At the GGA-PBEsol level, Ti2Bi5S12 in #12 (remark: without LO-TO splitting) shows a highest phonon wavenumber at q = 0 (without LO–TO splitting) of 358 cm^-1. At the GGA-PBEsol level, LaSb2O4I in #123 (remark: without LO-TO splitting) shows a highest phonon wavenumber at q = 0 (without LO–TO splitting) of 500 cm^-1. According to r2SCAN+D3(BJ), KLiPdCl6 in #149 (-2.4% biaxial strain in the (11-20) plane) (remark: without LO-TO splitting) has a highest phonon wavenumber at q = 0 (without LO–TO splitting) of 353 cm^-1. According to SevenNet-l3i5 (machine-learned potential), Mn2Bi in #129 (remark: not the ground state; without LO-TO splitting) has a highest phonon wavenumber at q = 0 (without LO–TO splitting) of 206 cm^-1. At the r2SCAN+rVV10 level, CuC2N2S2 in #12 (remark: without LO-TO splitting) shows a highest phonon wavenumber at q = 0 (without LO–TO splitting) of 2167 cm^-1. At the r²SCAN level, ZrNiCuAl in #216 (+1.5% biaxial strain in the (001) plane) (remark: without LO-TO splitting) shows a highest phonon wavenumber at q = 0 (without LO–TO splitting) of 293 cm^-1. At the GGA-PBEsol level, CdTa2O6 in C2/m (remark: without LO-TO splitting) shows a highest phonon wavenumber at q = 0 (without LO–TO splitting) of 833 cm^-1. According to r²SCAN, Cs5H3F2 in #12 (+1.2% biaxial strain in the (001) plane) (remark: without LO-TO splitting) has a highest phonon wavenumber at q = 0 (without LO–TO splitting) of 649 cm^-1.